First-principles data

α-cristobalite SiO2(101) surface with 4.9 single silanol groups per nm², gain peak (mostly the C-O stretch of CO bonded to Ru; the lower in wavenumber of 2 such) in the infrared difference spectrum (after less before, reacting groups only, field normal to the surface, 20 cm-1 line width) of the step Ru(chd)(CO)3 → Ru(chd)(CO)2* + CO (chd = 1,3-cyclohexadiene), simulation cell of 1.6 nm² by r²SCAN+rVV10 (remark: not checked against measurements; the product may have lower forms) → per-cell gain in infrared absorption intensity, given as that of one equally tall line 7.7 km/mol
amorphous Si3N4 slab bearing 4.3 NH2 and 4.3 NH per square nanometer of surface, band of the symmetric N-H stretch of weakly hydrogen-bonded NH2 bonded to Si (mixed with the symmetric N-H stretch of weakly hydrogen-bonded NH2 bonded to Hf and Si; one mode per cell) at the reacting site after the step N-H* + HfCl4 → N-HfCl3* + HCl, simulation cell of 1.2 nm² by PBEsol (remark: such values missed their lab check in r2SCAN+rVV10; one small patch, and a learned potential made the glass; the product may have lower forms) → harmonic frequency 3314 cm⁻¹
otherwise clean InAs(110), reaction AsH3(g) + Cl* → AsH2* + HCl(g) (exchange with a surface group; the molecule's H atom bonds to the surface group's Cl atom, and the rest of the molecule stays on the surface) at a surface In atom, a neighbouring As bears H, 1.57 nm² cell by RPBE//r²SCAN+rVV10 (remark: not checked against measurements) → adsorption energy before reaction, E(adsorbed) − E(separated) -0.07 eV, ΔE_rxn from the separated reactants to the separated products 0.80 eV
a-InGaO (In:Ga = 1:5), O atom (bonded to 2 In and 1 Ga; 3.27 Å from the defect) at an O vacancy (charge +2; the missing O was bonded to 3 Ga; nearest metals Ga at 2.2 Å, Ga at 2.3 Å, Ga at 2.3 Å, Ga at 3.4 Å and In at 3.4 Å) by LAK on r²SCAN geometries (remark: such values missed their lab check; a learned potential made the glass; the sign means little, as η is near 1) → ¹⁷O NMR quadrupolar coupling parameter C_Q 5.08 MHz
Mn on the Co site at the coincidence interface between B20 CoSi(001) and Ti-terminated TiN(111), one solute per 1.15 nm² of interface, lattice-matched at 6:15 surface cells with a 0° twist, mismatch strain of 1.5% and -2.4% taken up by TiN by r²SCAN (remark: this method missed its lab check; an idealized interface, with no sites tried inside the TiN; r2SCAN probably overstates its magnetism; the host has moments that may be an artifact; the interface was relaxed in a higher electronic state; the conductor would break within itself first) → solute-induced change in the work of separation per solute atom in the Rice-Wang model, solute on the TiN side after fracture (negative = embrittling) 1.93 eV, ΔW_sep (solute on the TiN fracture surface) 0.27 J/m^2
baddeleyite-type HfO2, pair made of In incorporated on the Hf sublattice and S incorporated on the O sublattice (In(Hf)–S(O)), charge 0, spin 1/2, on the O site with 3 Hf at a mean 2.08 Å, about C1 symmetry, nucleus: S with 1 In at 2.36 Å, 2 O at 2.36 to 2.62 Å and 3 Hf at 2.46 to 2.84 Å, part of the defect and with the most spin by r²SCAN on HSE06 geometries (remark: this charge is never the stable one; the isotropic part lacks core polarization) → isotropic hyperfine parameter a for ³³S 55.9 MHz, ³³S axial hyperfine coupling constant b (where A∥ = a + 2b) 48.7 MHz
a free-standing (-111) film of 6 cation layers cut from monoclinic (P21/c) HfO2, bare, doped with 1 La for Hf and 1 interstitial H per 44 Å² cell, dopants in the outermost cation layer by r²SCAN+rVV10 (remark: not checked against measurements) → mean Δ bond vector, doped vs undoped, in cation layer 1 from the dopant-side face 0.30 Å, mean Δ bond vector, doped vs undoped, in cation layer 2 from the dopant-side face 0.07 Å, mean Δ bond vector, doped vs undoped, in cation layer 3 from the dopant-side face 0.02 Å, mean Δ bond vector, doped vs undoped, in cation layer 4 from the dopant-side face 0.01 Å, mean Δ bond vector, doped vs undoped, in cation layer 5 from the dopant-side face 0.01 Å, mean Δ bond vector, doped vs undoped, in cation layer 6 from the dopant-side face 0.01 Å
H adsorbed on the Si-terminated (112) surface of tetragonal WSi2 with 7.2 preadsorbed O atoms per nm², A = 1.24 nm² by optB88-vdW//rev-vdW-DF2 (remark: the same calculation in rev-vdW-DF2 missed its lab check on clean surfaces; the surface itself rearranges; the layer rearranges into a lower form than its reference; the search may have missed a lower arrangement of the layer; may include a further rebuilding of the surface) → reaction energy of formation from gaseous H2 -0.52 eV, adsorption energy relative to that on the clean surface (positive = destabilized) 0.06 eV
amorphous Al2O3/amorphous InGaZnO4 heterostructure, O vacancy with added H (charge +3; 1.6 Å into the amorphous InGaZnO4 from the interface; nearest its centre are H at 0.0 Å, O at 1.0 Å and Zn at 2.5 Å) in a stack by PBEsol on HSE06 geometries (remark: atoms' shifts narrowly missed their lab check; one small model of the interface; includes a wider rearrangement of the stack; an unsure alignment; atoms move off their sites; the passivant doesn't stay bonded at the defect) → initial-state contribution to the defect-induced O 1s binding-energy shift of an atom 1.0 Å from the defect's center 2.33 eV, initial-state contribution to the defect-induced Zn 2p binding-energy shift of an atom 2.5 Å from the defect's center 0.93 eV, initial-state contribution to the defect-induced In 3d binding-energy shift of an atom 2.7 Å from the defect's center 0.82 eV, initial-state contribution to the defect-induced O 1s binding-energy shift of an atom 2.7 Å from the defect's center -0.01 eV, initial-state contribution to the defect-induced O 1s binding-energy shift of an atom 2.8 Å from the defect's center 1.16 eV, initial-state contribution to the defect-induced In 3d binding-energy shift of an atom 2.9 Å from the defect's center 0.54 eV
P42/nmc tetragonal HfO2 containing 3.12% yttrium and 3.12% phosphorus on the metal sites, stress-free, Hf30YPO64 SQS supercell, one configuration by r²SCAN+rVV10 → O effective coordination number 3.2, average bond length lav of O 2.096 Å
gas-phase dissociation Sc(SMe)3⁺ (rearranged) → Sc(SMe)2 + SMe⁺ (rearranged) by ωB97M-V//ωB97X-D3(BJ) (remark: not checked against measurements) → energy change on dissociation at 0 K 3.48 eV
monoclinic ZrO2 in No. 14, pair made of F incorporated on the O sublattice and Ga incorporated on the Zr sublattice (F(O)–Ga(Zr)), charge -2, on the O site with 3 Zr at 2.05 to 2.16 Å, atom: F with 2 Zr at 2.07 to 2.21 Å, 1 Ga at 2.34 Å and 1 O at 2.46 Å, part of the defect by r²SCAN → ground-state q_Bader(F) -0.80 e
a-InZnO (In:Zn = 1:5), O atom (of a hydroxyl; neighbours Zn at 1.98 Å (which has 4 O), Zn at 2.01 Å (4 O), Zn at 2.07 Å (4 O); H at 0.982 Å; 0.98 Å from the defect) at two interstitial H from a split H2 (charge 0; as one H on metal and a hydroxyl; the metals nearest to either H are Zn at 1.7 Å, Zn at 1.7 Å, Zn at 2.3 Å, Zn at 2.4 Å and Zn at 2.6 Å) by r²SCAN (remark: not checked against measurements; a learned potential made the glass; with the core hole its sign may differ) → initial-state O 1s binding energy relative to the average for oxygen in the defect-free film 1.18 eV, O 1s binding energy shift in the initial-state approximation, relative to the same atom without the defect 1.86 eV
the reaction Mo(CH2CHCH2)Cp(CO)2* → Mo(CH2CHCH2)Cp(CO)* + CO* on Mo(321) precovered with 10.8 H per nm², 1.67 nm² cell by harmonic transition-state theory on optB88-vdW//rev-vdW-DF2 (remark: the same calculation in rev-vdW-DF2 missed its lab check on clean surfaces' barriers; the saddle has no imaginary mode on a rigid slab; may be too fast, as any rise to the separated fragments isn't counted) → log10 γ (reaction probability per gas-phase collision with the surface, no blocking by the layer, 300 °C) 0.0
In-Ga-Zn oxide (amorphous, 1:1:4 metal atomic ratio), In atom (bonded to 6 O at 2.10 to 2.48 Å), sample 6, generated by quenching, no defect introduced by LAK on r²SCAN geometries (remark: such values missed their lab check, which had only other elements; a learned potential made the glass) → ¹¹⁵In quadrupolar coupling constant C_Q 355 MHz
gas-phase protolysis Cu(dmap)2 + HCOOH → Cu(HCOO)(dmap) + Hdmap, Hdmap: 1-dimethylamino-2-propanol, dmap: 1-dimethylamino-2-propoxide by ωB97X-D3(BJ) → length of the newly formed Cu–O bond in the first product 2.01 Å, Mayer bond order of the new Cu-O bond in the first product 0.99, first product's Hirshfeld charge on copper 0.62 e, H-O distance (new bond, second product) 0.97 Å, Mayer bond index for the H-O bond formed in the second product 0.96
bare Pt(111), N atom (in C2H6N; bonded to 2 C, and to 2 Pt of the surface) of the adsorbed product of the step Ti(NMe2)4 → Ti(NMe2)3* + NMe2*, coverage 0.94 per nm² by PBEsol ΔSCF on r²SCAN+rVV10 geometries (remark: not checked against measurements; the program warned about the relaxation's electronic state; the product may have lower forms) → N 1s binding energy shift with respect to N bound to 2 C and one Ti in gas-phase TDMAT (work function of the adsorbate-free surface added) 1.56 eV
α-Al2O3 in No. 167, pair made of C incorporated on the Al sublattice and Si incorporated on the Al sublattice (C(Al)–Si(Al)), q = +1, S = 1/2, approximately C3 symmetry by r²SCAN on HSE06 geometries → integrated spin density summed over all Al sites 0.05 electrons, integrated spin density summed over all C sites 0.69 electrons, integrated spin density summed over all O sites 0.26 electrons, integrated spin density summed over all Si sites 0.00 electrons
charge-compensated La/Si co-doped polar orthorhombic HfO2 (Pca2_1) with La on 12.5% and Si on 6.25% of cation sites and vacancies on 3.12% of O sites, stress-free, Hf26La4Si2O62 SQS supercell, one configuration by HSE06 on r²SCAN+rVV10 geometries (remark: not checked against measurements) → calculated band-gap energy (counting any defect levels) 5.78 eV
reactant complex of the gas-phase ligand exchange Pt(CH3)2(cod) + Al(C2H5)3 → Pt(C2H5)(CH3)(cod) + Al(C2H5)2(CH3), singlet; cod: 1,5-cyclooctadiene by r²SCAN-D4//ωB97X-D3(BJ) (remark: not checked against measurements) → ΔH(298 K) relative to separated reactants -44.7 kJ mol⁻¹
Zr replacing Si near the interface of (100)-oriented orthorhombic Hf0.5Zr0.5O2 on amorphous SiO2, 1.5 Å into the amorphous SiO2 from interface 1, at a site bonded to 4 O, Fermi level at the VBM of orthorhombic Hf0.5Zr0.5O2, against hcp Zr and Si by HISS (remark: one site in one model; a hybrid's energy for a metal is a doubtful reference; not checked against measurements) → formation energy, charge state 0 -1.09 eV, formation energy, charge state -1 4.92 eV, formation energy, charge state -2 11.60 eV
In-Ga-Zn oxide (amorphous, 2:1:3 metal atomic ratio), Zn atom (bonded to 4 O; 3.82 Å from the defect) (the lower in coupling of 2 such) at interstitial H (charge +1; as a hydroxyl; nearest metals Ga at 2.4 Å, In at 2.5 Å, Zn at 2.6 Å, Zn at 2.7 Å and In at 3.2 Å) by LAK on r²SCAN geometries (remark: such values missed their lab check; a learned potential made the glass; includes a lasting rearrangement of the glass) → ⁶⁷Zn quadrupolar coupling constant C_Q -19.8 MHz
the reaction Pt(CH2CHCH2)2* → Pt(CH2CHCH2)* + CH2CHCH2* on Si-terminated PtSi(011) (axes b < a < c) precovered with 3.8 CH2CHCH2 per nm², 1.58 nm² cell by RPBE//rev-vdW-DF2 (remark: the layer rearranges into a higher form than its reference, and a lower one may exist; no saddle, and the path may rise further) → top of the proposed energy profile, referenced to the adsorbed reactant 0.25 eV
Hf replacing In near the interface of an amorphous HfO2 layer on amorphous In3GaZn2O8, 3.1 Å into the amorphous In3GaZn2O8 from interface 1, at a site bonded to 5 O, Fermi level at the VBM of amorphous In3GaZn2O8, against hcp Hf and tetragonal In by HSE06 (remark: one site in one model; a hybrid's energy for a metal is a doubtful reference; not checked against measurements) → formation energy, charge state +1 -7.48 eV
A-La2O3, pair made of Hf incorporated on the La sublattice and an O interstitial (Hf(La)–O(i)), lowest-energy configuration for each charge state by r²SCAN (remark: not checked against measurements) → (+/-) level relative to the valence band maximum 1.09 eV, shift per unit pressure of the (+1/-1) defect level measured from the valence band edge, ET − EV 11 meV/GPa, pressure derivative of the (+1/-1) level depth below the conduction-band minimum -9 meV/GPa
Si on C's site near the interface of nitrided SiO2 on the polar faces of 4H-SiC, 3.1 Å into the 4H-SiC from interface 2, the C face, (000-1), of 4H-SiC against nitrided SiO2, at a site bonded to 4 Si, Fermi level at the VBM of 4H-SiC, against Si and graphite by HSE06 (remark: one site in one model; includes a wider rearrangement of the stack; not converged with the cell's size; not checked against measurements) → formation energy, charge state +4 2.11 eV, formation energy, charge state +3 2.40 eV
reaction AlCpCl* → Al(Cp)* + Cl* on Al/Cu-terminated θ-CuAl2(101) by rev-vdW-DF2 → r(Al···Cl) of the scissile bond in the transition structure 3.06 Å, magnitude of the TS imaginary frequency with the slab atoms held fixed 50 cm⁻¹, q_ads(TS), net Bader charge -0.19 e, ΔE_ZPE‡ for the forward reaction 0.01 eV
N replacing O near the interface of an amorphous SiO2 layer on amorphous InGaZnO4, at a depth of 1.3 Å in amorphous InGaZnO4 from interface 1 by HISS (remark: one site in one model; the glass itself may hold the carrier; includes a wider rearrangement of the stack; an unsure charge correction; its depth differs with its charge; the same calculation in HSE06 missed its lab check) → Fermi level above the amorphous InGaZnO4 VBM at which charge states +3 and 0 have equal formation energy 2.56 eV, Fermi level above the amorphous InGaZnO4 VBM at which charge states +2 and 0 have equal formation energy 2.64 eV
C2H5 adsorbed on Ru(0001) precovered with 9.8 CO per nm², 1.02 nm² cell by optB88-vdW//rev-vdW-DF2 (remark: the same calculation in rev-vdW-DF2 missed its lab check on clean surfaces) → formation energy referenced to gas-phase CH4 and H2 1.01 eV, adsorption energy relative to that on the clean surface (positive = destabilized) 0.19 eV
V-Al compound VAl3 in No. 139, (101) face, D022 structure, 17.0 Å slab, relaxed in the 1×1 cell, cut between atomic planes 0.85 Å apart, with Al outermost on both sides by r²SCAN (remark: r2SCAN probably overstates the clean faces' magnetism) → work function (the lower of its 2 distinct values) 3.81 eV, work function (the higher of its 2 distinct values) 4.78 eV
zircon (ZrSiO4), pair made of an O-site vacancy and a Zr-site vacancy (V(O)–V(Zr)), charge 0, atom: Zr with 7 O at 1.97 to 2.24 Å, 3.7 Å from the defect by HSE06 ΔSCF on r²SCAN geometries (remark: such values missed their lab check, which had only other elements) → Zr 3d BE shift vs. pristine crystal -0.32 eV
La atom inserted into amorphous NbN, relaxation started from the biggest holes in the network, averaged over sites by r²SCAN (remark: a learned potential made the glass) → q_Bader(La) at the lowest-barrier saddle point 1.50 e, atomic volume of La from Bader analysis, saddle point of the easiest hop 19.1 Å^3, magnetic moment of La at the easiest hop's saddle 0 μ_B, d_min(La–X), X = any atom, at the lowest-energy-barrier saddle point 2.44 Å